DFT results

| formula | space group | system | method | lowest zone-centre optical mode frequency calculated with r2SCAN (negative if imaginary) [cm^-1] | highest Γ-point phonon frequency without LO-TO splitting (r2SCAN) [cm^-1] | softest cell-doubling zone-boundary phonon in r2SCAN (imaginary frequencies given as negative) [cm^-1] | largest imaginary phonon frequency (r2SCAN, given as negative, 0 if none) [cm^-1] | r²SCAN maximum phonon frequency ω_max [cm^-1] | phonon DOS centroid (r2SCAN) [cm^-1] |
|---|---|---|---|---|---|---|---|---|---|
| Pa₃Co₃Sb₄ | No. 220 | element: Sb | r2SCAN+rVV10, harmonic | 77 | 240 | 54 | 0 | 243 | 144 |